| compound | case | functional | remark | vertical emission energy if radiative (electron capture at charge +1) [eV] | vertical photoionization energy (electron release from charge 0) [eV] | vertical emission energy if radiative (hole capture at charge 0) [eV] | vertical photoionization energy (hole release from charge +1) [eV] |
|---|---|---|---|---|---|---|---|
| c-elemental silicon | In$_\text{Si}$-Se$_\text{Si}$ pair, net spin 0 μB at charge +1 and 1 μB at charge 0 | DD-r2SCAN | such values missed their lab check | 0.22 | 0.33 | 0.82 | 0.93 |